Computed values

SrPbCu2O2Se2 (P3m1), on the lattice of SrPbCu2O2S2
functional: HSEsol+SOC
computed band-gap energy: 0.0 eV

Sr3Ga2SnSi (Imm2)
functional: r2SCAN+SOC
computed band-gap energy: 0.0 eV

Mg3SSe2 (Immm)
functional: PBEsol+D3(BJ)
computed band-gap energy: 2.1 eV

K2MnH5 (P4/mmm)
functional: mBEEF
remark: not the ground state; doubtful: the gap is so narrow that the bands may be crossed or inverted
computed band-gap energy: 0.1 eV

Cd₄MgO₇Zn₂ (Imm2)
functional: r2SCAN+D4
computed band-gap energy: 0.6 eV

ClFSn (P4/nmm)
functional: DD-PBE0
computed band-gap energy: 3.5 eV

AlAs₃Ga₂ (P3m1), at 4 GPa
functional: HSE06
computed band-gap energy: 2.0 eV

S₃Se₃SnW₂ (Cm), ε_biax = +0.8% in the (001) plane
functional: TASK
computed band-gap energy: 0.5 eV

AsBaBi (P2₁/m), lattice parameters set to BaSbAs values
functional: r2SCAN
computed band-gap energy: 0.0 eV

Ag₂AuBaMg (Imm2)
functional: HSE06
computed band-gap energy: 0.0 eV

PdPt2Sb2 (R-3m), -1% uniaxial strain along [1-100]
functional: r2SCAN
computed band-gap energy: 0.0 eV

Au₂Ge₂HfY (P3̄m1)
functional: AM05
computed band-gap energy: 0.0 eV